First-principles data

Crystal, Space group, Theory, Remark, Net magnetic moment [μB per atom]
Ba6Ag5, C2/m, r²SCAN, -, 0.00
FeGa8(BF3)(BF4)7, P1, r²SCAN, the magnetic order is undecided, 0.06
ordered Sn0.9375Si0.0625O2, Fmmm, B3LYP, -, 0.00
La11V12O36, P1, r2SCAN+U, -, 0.00